Computed values

With SevenNet-l3i5 (machine-learned potential), we obtain for barium strontium titanium oxide (Ba2SrTi3O9) (space group P4/mmm) a formation energy of -3.10 eV per atom.

Calculations on cadmium zinc oxide (CdZnO2) (space group Pmn21) with DFT-PBE yield a formation energy of -1.19 eV per atom.

With DFT-PBEsol, we obtain for Sn2Pb2S2TeSe (space group Pmm2) (remark: doubtful: it includes the strain energy of another functional's geometry) a formation energy of -0.39 eV per atom.

With DFT-r2SCAN, we obtain for the Y-Hf-Co-Hg compound Y3Hf3CoHg2 (space group Amm2) (remark: doubtful: it includes the strain energy of another functional's geometry) a formation energy of -0.20 eV per atom.

With MACE-MPA-0+D3(BJ) (machine-learned potential), we obtain for LiOH (space group R3m) a formation energy of -1.68 eV per atom. Experiment gives LiOH (P4/nmm) a formation enthalpy of -484.93 kJ/mol (298.15 K).

Calculations on Zr3SiO8 (space group Pmm2) with DFT-PBEsol yield a formation energy of -3.16 eV per atom.

Calculations on V3NbC2N2 (space group Pmm2) with DFT-PBEsol yield a formation energy of -0.76 eV per atom.

Calculations on Hg3Zn3Se2Te4 (space group P3m1) with DFT-PBEsol yield a formation energy of -0.28 eV per atom.